Simulation summary

1. amorphous In-Ga-Zn oxide (In:Ga:Zn = 1:3:6), O atom (bonded to 1 Ga and 3 Zn; 3.81 Å from the defect) at interstitial H (charge -1; as a hydroxyl; nearest metals Zn at 2.4 Å, Zn at 2.4 Å, In at 2.6 Å, Zn at 2.7 Å and Zn at 2.7 Å): HSE06 on r2SCAN geometries (remark: such values missed their lab check; a learned potential made the glass; metals trap two of the electrons, and in HSE06 such forms are almost never as stable as charge +1) ¹⁷O QCC (C_Q) -2.22 MHz